Computed values

Crystal, Symmetry, Case, Functional, Computed max. energy gap near EF [eV], Computed energy of the lowest unoccupied state relative to the highest occupied state [eV]
MgCd2ZnSe4, P-42m, "neutral Se vacancy, simulation box of 32 atoms", HSE06, 2.322, 2.322
AgCd2AlSe4, I-42m, "neutral Kr interstitial, 32-atom cell", HSEsol, 1.276, 1.276